Calculations on a pair of neutral Li and Ni atoms in vacuum (state: lowest found, ratio: interaction energy / unscreened nuclear repulsion energy) with scalar-relativistic r2SCAN (remark: not checked against measurements) yield an interatomic screening function at 0.3 Å separation of 0.177, an interatomic screening function at 0.35 Å separation of 0.139, an interatomic screening function at 0.4 Å separation of 0.111, an interatomic screening function at 0.45 Å separation of 0.0907, an interatomic screening function at 0.5 Å separation of 0.0747 and an interatomic screening function at 0.6 Å separation of 0.0510.

Calculations on an isolated pair of neutral K and Pt atoms (lowest electronic state found, the interaction energy over the bare nuclei's repulsion) with scalar-relativistic r2SCAN (remark: not checked against measurements; lacks spin-orbit coupling, which matters here) yield an interatomic screening function at 1.6 Å separation of 0.000530, an interatomic screening function at 1.8 Å separation of 0.000106, an interatomic screening function at 2 Å separation of -8.67e-05 and an interatomic screening function at 2.2 Å separation of -0.000177.

Calculations on a pair of neutral I and Au atoms in vacuum (state: lowest found, ratio: interaction energy / unscreened nuclear repulsion energy) with scalar-relativistic r2SCAN (remark: not checked against measurements) yield an interatomic screening function at 0.9 Å separation of 0.00821, an interatomic screening function at 1 Å separation of 0.00577, an interatomic screening function at 1.1 Å separation of 0.00402, an interatomic screening function at 1.2 Å separation of 0.00279, an interatomic screening function at 1.3 Å separation of 0.00192 and an interatomic screening function at 1.4 Å separation of 0.00132.

Calculations on a pair of neutral Ga and Sr atoms in vacuum (state: lowest found, ratio: interaction energy / unscreened nuclear repulsion energy) with scalar-relativistic r2SCAN (remark: not checked against measurements) yield an interatomic screening function at 0.25 Å separation of 0.175, an interatomic screening function at 0.3 Å separation of 0.135, an interatomic screening function at 0.35 Å separation of 0.106, an interatomic screening function at 0.4 Å separation of 0.0844, an interatomic screening function at 0.45 Å separation of 0.0677 and an interatomic screening function at 0.5 Å separation of 0.0551.

With scalar-relativistic r2SCAN, we obtain for a pair of neutral Ca and Sc atoms in vacuum (state: lowest found, ratio: interaction energy / unscreened nuclear repulsion energy) (remark: not checked against measurements) an interatomic screening function at 0.5 Å separation of 0.0739, an interatomic screening function at 0.6 Å separation of 0.0532, an interatomic screening function at 0.7 Å separation of 0.0379, an interatomic screening function at 0.8 Å separation of 0.0262, an interatomic screening function at 0.9 Å separation of 0.0186 and an interatomic screening function at 1 Å separation of 0.0140.

Calculations on an isolated pair of neutral Zn and Os atoms (lowest electronic state found, the interaction energy over the bare nuclei's repulsion) with scalar-relativistic r2SCAN (remark: not checked against measurements) yield an interatomic screening function at 0.35 Å separation of 0.0848, an interatomic screening function at 0.4 Å separation of 0.0656, an interatomic screening function at 0.45 Å separation of 0.0518, an interatomic screening function at 0.5 Å separation of 0.0414, an interatomic screening function at 0.6 Å separation of 0.0262 and an interatomic screening function at 0.7 Å separation of 0.0166.

With scalar-relativistic r2SCAN, we obtain for an isolated pair of neutral Zn and Sb atoms (lowest electronic state found, the interaction energy over the bare nuclei's repulsion) (remark: not checked against measurements) an interatomic screening function at 0.7 Å separation of 0.0228, an interatomic screening function at 0.8 Å separation of 0.0160, an interatomic screening function at 0.9 Å separation of 0.0112, an interatomic screening function at 1 Å separation of 0.00762, an interatomic screening function at 1.1 Å separation of 0.00522 and an interatomic screening function at 1.2 Å separation of 0.00361.

With scalar-relativistic r2SCAN, we obtain for a pair of neutral I and Hf atoms in vacuum (state: lowest found, ratio: interaction energy / unscreened nuclear repulsion energy) (remark: not checked against measurements) an interatomic screening function at 0.4 Å separation of 0.0604, an interatomic screening function at 0.45 Å separation of 0.0468, an interatomic screening function at 0.5 Å separation of 0.0370, an interatomic screening function at 0.6 Å separation of 0.0241, an interatomic screening function at 0.7 Å separation of 0.0161 and an interatomic screening function at 0.8 Å separation of 0.0108.

Calculations on a pair of neutral Sc and Pd atoms in vacuum (state: lowest found, ratio: interaction energy / unscreened nuclear repulsion energy) with scalar-relativistic r2SCAN (remark: not checked against measurements) yield an interatomic screening function at 0.25 Å separation of 0.179, an interatomic screening function at 0.3 Å separation of 0.143, an interatomic screening function at 0.35 Å separation of 0.112, an interatomic screening function at 0.4 Å separation of 0.0893, an interatomic screening function at 0.45 Å separation of 0.0725 and an interatomic screening function at 0.5 Å separation of 0.0595.

Calculations on an isolated pair of neutral F and V atoms (lowest electronic state found, the interaction energy over the bare nuclei's repulsion) with scalar-relativistic r2SCAN (remark: not checked against measurements; r2SCAN's free V atom has a configuration that isn't the lowest in CCSD(T)) yield an interatomic screening function at 1.3 Å separation of 0.000411, an interatomic screening function at 1.4 Å separation of -0.00112 and an interatomic screening function at 1.5 Å separation of -0.00216.

Calculations on a pair of neutral Li and N atoms in vacuum (state: lowest found, ratio: interaction energy / unscreened nuclear repulsion energy) with scalar-relativistic r2SCAN (remark: not checked against measurements) yield an interatomic screening function at 1.2 Å separation of 0.00801, an interatomic screening function at 1.3 Å separation of 0.00189, an interatomic screening function at 1.4 Å separation of -0.00243 and an interatomic screening function at 1.5 Å separation of -0.00533.

With scalar-relativistic r2SCAN, we obtain for a pair of neutral Ga and Te atoms in vacuum (state: lowest found, ratio: interaction energy / unscreened nuclear repulsion energy) (remark: not checked against measurements) an interatomic screening function at 0.3 Å separation of 0.126, an interatomic screening function at 0.35 Å separation of 0.0988, an interatomic screening function at 0.45 Å separation of 0.0633, an interatomic screening function at 0.5 Å separation of 0.0503, an interatomic screening function at 0.6 Å separation of 0.0334 and an interatomic screening function at 0.7 Å separation of 0.0232.

With scalar-relativistic r2SCAN, we obtain for an isolated pair of neutral Al and Ca atoms (lowest electronic state found, the interaction energy over the bare nuclei's repulsion) (remark: not checked against measurements) an interatomic screening function at 0.45 Å separation of 0.103, an interatomic screening function at 0.5 Å separation of 0.0843, an interatomic screening function at 0.6 Å separation of 0.0595, an interatomic screening function at 0.7 Å separation of 0.0446, an interatomic screening function at 0.8 Å separation of 0.0350 and an interatomic screening function at 0.9 Å separation of 0.0276.

Calculations on a pair of neutral P and Ti atoms in vacuum (state: lowest found, ratio: interaction energy / unscreened nuclear repulsion energy) with scalar-relativistic r2SCAN (remark: not checked against measurements) yield an interatomic screening function at 0.15 Å separation of 0.359, an interatomic screening function at 0.2 Å separation of 0.274, an interatomic screening function at 0.25 Å separation of 0.218, an interatomic screening function at 0.3 Å separation of 0.178, an interatomic screening function at 0.35 Å separation of 0.142 and an interatomic screening function at 0.4 Å separation of 0.114.

With scalar-relativistic r2SCAN, we obtain for a pair of neutral Be and Mn atoms in vacuum (state: lowest found, ratio: interaction energy / unscreened nuclear repulsion energy) (remark: not checked against measurements) an interatomic screening function at 1.4 Å separation of 0.00318, an interatomic screening function at 1.5 Å separation of 0.00223, an interatomic screening function at 1.6 Å separation of 0.00152, an interatomic screening function at 1.8 Å separation of 0.000613, an interatomic screening function at 2 Å separation of -0.000273 and an interatomic screening function at 2.2 Å separation of -0.000603.

With scalar-relativistic r2SCAN, we obtain for an isolated pair of neutral Rb and I atoms (lowest electronic state found, the interaction energy over the bare nuclei's repulsion) (remark: not checked against measurements) an interatomic screening function at 1.3 Å separation of 0.00399, an interatomic screening function at 1.4 Å separation of 0.00305, an interatomic screening function at 1.5 Å separation of 0.00233, an interatomic screening function at 1.6 Å separation of 0.00179, an interatomic screening function at 1.8 Å separation of 0.00103 and an interatomic screening function at 2 Å separation of 0.000510.

With scalar-relativistic r2SCAN, we obtain for a pair of neutral Si and Ga atoms in vacuum (state: lowest found, ratio: interaction energy / unscreened nuclear repulsion energy) (remark: not checked against measurements) an interatomic screening function at 0.2 Å separation of 0.265, an interatomic screening function at 0.25 Å separation of 0.207, an interatomic screening function at 0.3 Å separation of 0.163, an interatomic screening function at 0.35 Å separation of 0.128, an interatomic screening function at 0.4 Å separation of 0.102 and an interatomic screening function at 0.45 Å separation of 0.0826.

With scalar-relativistic r2SCAN, we obtain for an isolated pair of neutral Kr and Sb atoms (lowest electronic state found, the interaction energy over the bare nuclei's repulsion) (remark: not checked against measurements) an interatomic screening function at 2.2 Å separation of 0.000293, an interatomic screening function at 2.4 Å separation of 0.000204, an interatomic screening function at 2.6 Å separation of 0.000153, an interatomic screening function at 2.8 Å separation of 9.23e-05, an interatomic screening function at 3 Å separation of 5.44e-05 and an interatomic screening function at 3.25 Å separation of 2.67e-05.

Calculations on a pair of neutral Ag and Cd atoms in vacuum (state: lowest found, ratio: interaction energy / unscreened nuclear repulsion energy) with scalar-relativistic r2SCAN (remark: not checked against measurements) yield an interatomic screening function at 0.35 Å separation of 0.0940, an interatomic screening function at 0.4 Å separation of 0.0740, an interatomic screening function at 0.45 Å separation of 0.0600, an interatomic screening function at 0.5 Å separation of 0.0496, an interatomic screening function at 0.6 Å separation of 0.0340 and an interatomic screening function at 0.7 Å separation of 0.0226.

Calculations on a pair of neutral Cl and Rh atoms in vacuum (state: lowest found, ratio: interaction energy / unscreened nuclear repulsion energy) with scalar-relativistic r2SCAN (remark: not checked against measurements) yield an interatomic screening function at 2 Å separation of -0.000578.

With scalar-relativistic r2SCAN, we obtain for a pair of neutral He and Pt atoms in vacuum (state: lowest found, ratio: interaction energy / unscreened nuclear repulsion energy) (remark: not checked against measurements; lacks spin-orbit coupling, which matters here) an interatomic screening function at 1.2 Å separation of 0.00262, an interatomic screening function at 1.3 Å separation of 0.00156, an interatomic screening function at 1.4 Å separation of 0.000951, an interatomic screening function at 1.5 Å separation of 0.000625, an interatomic screening function at 1.6 Å separation of 0.000481 and an interatomic screening function at 1.8 Å separation of 0.000429.

Calculations on a pair of neutral Ag and Bi atoms in vacuum (state: lowest found, ratio: interaction energy / unscreened nuclear repulsion energy) with scalar-relativistic r2SCAN (remark: not checked against measurements) yield an interatomic screening function at 0.9 Å separation of 0.00841, an interatomic screening function at 1 Å separation of 0.00596 and an interatomic screening function at 1.1 Å separation of 0.00427.

Calculations on a pair of neutral K and Tl atoms in vacuum (state: lowest found, ratio: interaction energy / unscreened nuclear repulsion energy) with scalar-relativistic r2SCAN (remark: not checked against measurements; lacks spin-orbit coupling, which matters here) yield an interatomic screening function at 1.6 Å separation of 0.00139, an interatomic screening function at 1.8 Å separation of 0.000789, an interatomic screening function at 2 Å separation of 0.000436, an interatomic screening function at 2.2 Å separation of 0.000228, an interatomic screening function at 2.4 Å separation of 0.000105 and an interatomic screening function at 2.6 Å separation of 3.56e-05.

With scalar-relativistic r2SCAN, we obtain for a pair of neutral Ne and Rh atoms in vacuum (state: lowest found, ratio: interaction energy / unscreened nuclear repulsion energy) (remark: not checked against measurements) an interatomic screening function at 0.5 Å separation of 0.0688, an interatomic screening function at 0.6 Å separation of 0.0451, an interatomic screening function at 0.7 Å separation of 0.0306, an interatomic screening function at 0.8 Å separation of 0.0214, an interatomic screening function at 0.9 Å separation of 0.0153 and an interatomic screening function at 1 Å separation of 0.0109.

With scalar-relativistic r2SCAN, we obtain for a pair of neutral Ne and Ga atoms in vacuum (state: lowest found, ratio: interaction energy / unscreened nuclear repulsion energy) (remark: not checked against measurements) an interatomic screening function at 0.15 Å separation of 0.349, an interatomic screening function at 0.2 Å separation of 0.266, an interatomic screening function at 0.25 Å separation of 0.213, an interatomic screening function at 0.3 Å separation of 0.169, an interatomic screening function at 0.35 Å separation of 0.133 and an interatomic screening function at 0.4 Å separation of 0.105.

With scalar-relativistic r2SCAN, we obtain for an isolated pair of neutral V and Ru atoms (lowest electronic state found, the interaction energy over the bare nuclei's repulsion) (remark: not checked against measurements) an interatomic screening function at 0.25 Å separation of 0.178, an interatomic screening function at 0.3 Å separation of 0.141, an interatomic screening function at 0.35 Å separation of 0.110, an interatomic screening function at 0.4 Å separation of 0.0874, an interatomic screening function at 0.45 Å separation of 0.0706 and an interatomic screening function at 0.5 Å separation of 0.0576.

With scalar-relativistic r2SCAN, we obtain for a pair of neutral Li and B atoms in vacuum (state: lowest found, ratio: interaction energy / unscreened nuclear repulsion energy) (remark: not checked against measurements) an interatomic screening function at 0.05 Å separation of 0.763, an interatomic screening function at 0.07 Å separation of 0.692, an interatomic screening function at 0.1 Å separation of 0.608, an interatomic screening function at 0.125 Å separation of 0.552, an interatomic screening function at 0.15 Å separation of 0.504 and an interatomic screening function at 0.2 Å separation of 0.423.

With scalar-relativistic r2SCAN, we obtain for a pair of neutral Al and Se atoms in vacuum (state: lowest found, ratio: interaction energy / unscreened nuclear repulsion energy) (remark: not checked against measurements) an interatomic screening function at 0.5 Å separation of 0.0707, an interatomic screening function at 0.7 Å separation of 0.0330, an interatomic screening function at 0.8 Å separation of 0.0227, an interatomic screening function at 0.9 Å separation of 0.0161, an interatomic screening function at 1 Å separation of 0.0117 and an interatomic screening function at 1.1 Å separation of 0.00862.

Calculations on a pair of neutral In and Cs atoms in vacuum (state: lowest found, ratio: interaction energy / unscreened nuclear repulsion energy) with scalar-relativistic r2SCAN (remark: not checked against measurements) yield an interatomic screening function at 2.4 Å separation of 0.000106, an interatomic screening function at 2.6 Å separation of 3.4e-05, an interatomic screening function at 2.8 Å separation of -8.98e-06 and an interatomic screening function at 3 Å separation of -3.31e-05.

Calculations on a pair of neutral Li and Sr atoms in vacuum (state: lowest found, ratio: interaction energy / unscreened nuclear repulsion energy) with scalar-relativistic r2SCAN (remark: not checked against measurements) yield an interatomic screening function at 0.8 Å separation of 0.0367, an interatomic screening function at 0.9 Å separation of 0.0285, an interatomic screening function at 1 Å separation of 0.0220, an interatomic screening function at 1.1 Å separation of 0.0169, an interatomic screening function at 1.2 Å separation of 0.0129 and an interatomic screening function at 1.3 Å separation of 0.00991.

With scalar-relativistic r2SCAN, we obtain for a pair of neutral Kr and Sn atoms in vacuum (state: lowest found, ratio: interaction energy / unscreened nuclear repulsion energy) (remark: not checked against measurements) an interatomic screening function at 1.3 Å separation of 0.00339, an interatomic screening function at 1.4 Å separation of 0.00254, an interatomic screening function at 1.5 Å separation of 0.00189, an interatomic screening function at 1.6 Å separation of 0.00140, an interatomic screening function at 1.8 Å separation of 0.000760 and an interatomic screening function at 2 Å separation of 0.000401.

Calculations on an isolated pair of neutral Br and Hf atoms (lowest electronic state found, the interaction energy over the bare nuclei's repulsion) with scalar-relativistic r2SCAN (remark: not checked against measurements; lacks spin-orbit coupling, which matters here) yield an interatomic screening function at 1.8 Å separation of 0.000129, an interatomic screening function at 2 Å separation of -0.000116 and an interatomic screening function at 2.2 Å separation of -0.000241.